| compound | space group | method | energy of mixing ΔE_mix (reference states: CdS and ZnS, both in space group F-43m) [meV per atom] |
|---|---|---|---|
| tetragonal ZnCdS2 | P-4m2 | PBE+U | 18.83 |